Calculated properties

MgPd₄Sn (space group C2/m, no. 12); r2SCAN meta-GGA; interband contribution to ε_2 at 3 eV 8.4; interband contribution to ε_2 at 5 eV 5.3